Calculated properties

non-crystalline InGaZnO$_{4}$, Ga atom (neighbours O at 1.82, 1.83 and 1.85 Å; H at 1.63 Å; nearest metal Zn at 2.70 Å; 1.63 Å from the defect) at an O vacancy holding two H (charge +2; as one H on metal and a hydroxyl; the missing O was bonded to 1 In, 1 Ga and 1 Zn; nearest metals Zn at 1.9 Å, Ga at 2.0 Å, In at 2.5 Å, Ga at 2.7 Å and Ga at 3.1 Å) by LAK on r2SCAN geometries (remark: such values missed their lab check; a learned potential made the glass) => gallium-71 quadrupolar coupling C_Q -12.9 MHz, quadrupolar asymmetry parameter η$_{Q}$ 0.36